formula, symmetry, system, functional, result
Zn2ZrF8, C2/m, "(110) surface, 11.2 Å film", r²SCAN, specific surface energy 0.86 J m-2
In3 Zr5, Fmmm, -, r²SCAN, average volume per atom 22.3 Å³/atom
IrNi2Ge, P4/mmm, "Cu substituting for Ir, 1 in 8", r2SCAN+SOC, mean density of states in a window of roughly ±0.4 eV centred on E_F 0.712 states/eV per atom
SnGe3S2Se2, R3m, "(11-20) surface, 3.9 Å film", HSEsol, IP 5.34 eV
Co1 Cu1 P2 Sr2, P-6m2, -, r²SCAN, formation energy from the elements -0.81 eV per atom
Ag1 Pd4 Sn1, R3, -, AM05, mean density of states in a window of roughly ±0.4 eV centred on E_F 0.592 states/eV per atom
As1 C2 Hf4 S1, P-6m2, "Si_{As}, 1 in 4", GGA-PBEsol, mean density of states in a window of roughly ±0.4 eV centred on E_F 0.358 states/eV per atom
Cu1 Sc1 Se2 Sn1 Te1(110) surface, Cmcm, 11.3 Å film, PET-OMat-S (machine-learned potential), specific surface energy 0.32 J m-2